Calculated properties

[r²SCAN] Au₃Cu₂ (space group P4₁32): crystal density = 15.69 g cm⁻³, E_hull (compound itself excluded from the hull) = 30 meV/atom, cohesive energy per atom = 3.63 eV/atom, total DOS at the Fermi energy = 0.36 per eV per atom
[r²SCAN] AlGaCu₂O₄ (space group P3̄m1): crystal density = 5.74 g cm⁻³, E_hull (compound itself excluded from the hull) = 11 meV/atom, cohesive energy per atom = 5.07 eV/atom
[r²SCAN] Ni₄MgSr (space group F4̄3m): crystal density = 6.46 g cm⁻³, cohesive energy per atom = 3.67 eV/atom, total DOS at the Fermi energy = 0.695 per eV per atom
[r²SCAN] Ca3MgTe4 (space group Pm-3m): crystal density = 4.37 g cm⁻³, E_hull (compound itself excluded from the hull) = 53 meV/atom, cohesive energy per atom = 3.79 eV/atom
[r²SCAN] TiZn₁₃O₁₄ (space group P1): crystal density = 5.54 g cm⁻³, E_hull (compound itself excluded from the hull) = 72 meV/atom, cohesive energy per atom = 3.96 eV/atom, total DOS at the Fermi energy = 0.05 per eV per atom
[r²SCAN] GaTaNi₂ (space group Fm3̄m): crystal density = 11.77 g cm⁻³, E_hull (compound itself excluded from the hull) = 37 meV/atom, cohesive energy per atom = 5.39 eV/atom, total DOS at the Fermi energy = 0.48 per eV per atom
[r²SCAN] Ga₅Hg₄KS₁₂ (space group P1): crystal density = 5.01 g cm⁻³, E_hull (compound itself excluded from the hull) = 13 meV/atom, cohesive energy per atom = 3.07 eV/atom
[r2SCAN+rVV10] KB₅C (space group P4mm): crystal density = 2.51 g cm⁻³, E_hull (compound itself excluded from the hull) = -61 meV/atom, cohesive energy per atom = 5.94 eV/atom
[r²SCAN] Al₄Ni₅Ge₂ (space group P3̄m1): crystal density = 6.53 g cm⁻³, E_hull (compound itself excluded from the hull) = 51 meV/atom, cohesive energy per atom = 4.61 eV/atom, total DOS at the Fermi energy = 0.26 per eV per atom
[r2SCAN+rVV10] silver indium ditelluride (space group I4̄2d): crystal density = 5.93 g cm⁻³, E_hull (compound itself excluded from the hull) = -20 meV/atom, cohesive energy per atom = 3.03 eV/atom; vs experiment: density 6.12 g/cm³ (chalcopyrite, X-ray), cohesive energy 2.68 eV per atom (heat of atomization)
[r²SCAN] pyrite-type rhodium ditelluride: crystal density = 8.66 g cm⁻³, E_hull (compound itself excluded from the hull) = 37 meV/atom, cohesive energy per atom = 3.76 eV/atom, total DOS at the Fermi energy = 0.66 per eV per atom; vs experiment: density 8.89 g/cm³ (pyrite, polycrystal, X-ray density from lattice parameter)
[PBEsol] Cu₂La₄Te₃ (space group C2/m): crystal density = 6.90 g cm⁻³, E_hull (compound itself excluded from the hull) = 23 meV/atom, total DOS at the Fermi energy = 0.65 per eV per atom
[r2SCAN+rVV10] RhBiBa₂O₅ (space group Ima2): crystal density = 7.64 g cm⁻³, E_hull (compound itself excluded from the hull) = 76 meV/atom, cohesive energy per atom = 4.99 eV/atom
[r²SCAN] VRbF₆ (space group R3̄): crystal density = 3.44 g cm⁻³, E_hull (compound itself excluded from the hull) = -168 meV/atom, cohesive energy per atom = 4.42 eV/atom
[r²SCAN] VTiC₂ (space group R3̄m): crystal density = 5.39 g cm⁻³, cohesive energy per atom = 6.91 eV/atom, total DOS at the Fermi energy = 0.40 per eV per atom
[HSEsol] SrCu16Be7Ge8Te32 (space group P-4): crystal density = 5.86 g cm⁻³, E_hull (compound itself excluded from the hull) = 35 meV/atom
[r²SCAN] Ba2Ag6As5 (space group I4/mmm): crystal density = 7.28 g cm⁻³, E_hull (compound itself excluded from the hull) = 36 meV/atom, cohesive energy per atom = 3.18 eV/atom, total DOS at the Fermi energy = 0.21 per eV per atom
[r2SCAN+rVV10] Al₂Zn₃As₄ (space group P4̄2m): crystal density = 4.81 g cm⁻³, cohesive energy per atom = 3.08 eV/atom, total DOS at the Fermi energy = 0.029 per eV per atom
[r2SCAN+D4] CuSb2Te (space group P-3m1): crystal density = 6.61 g cm⁻³, E_hull (compound itself excluded from the hull) = 30 meV/atom, total DOS at the Fermi energy = 0.54 per eV per atom
[r2SCAN+rVV10] Ga₃AsO₆ (space group R3m): crystal density = 5.32 g cm⁻³, E_hull (compound itself excluded from the hull) = 173 meV/atom, cohesive energy per atom = 4.69 eV/atom
[r2SCAN+rVV10] 1T-iron ditelluride: crystal density = 6.98 g cm⁻³, E_hull (compound itself excluded from the hull) = 63 meV/atom, cohesive energy per atom = 3.32 eV/atom, total DOS at the Fermi energy = 0.59 per eV per atom; vs experiment: FeTe2 (Pnnm): cohesive energy 3.02 eV per atom (atomization enthalpy at 298 K, from formation enthalpy); FeTe2 (frohbergite, Pnnm): density 8.057 g/cm³ (calculated from X-ray cell)
[r²SCAN] Ru₄Th₃Ac (space group P2₁/m): crystal density = 11.95 g cm⁻³, E_hull (compound itself excluded from the hull) = 43 meV/atom, cohesive energy per atom = 6.22 eV/atom, total DOS at the Fermi energy = 0.61 per eV per atom
[r²SCAN] dysprosium sesquioxide (space group P3m1): crystal density = 9.19 g cm⁻³, E_hull (compound itself excluded from the hull) = 78 meV/atom; vs experiment: Dy2O3 (Ia-3): density 8.16 g/cm³
[r2SCAN+rVV10] H₆O₁₃N₄ (space group C2): crystal density = 1.85 g cm⁻³, E_hull (compound itself excluded from the hull) = 25 meV/atom, cohesive energy per atom = 3.62 eV/atom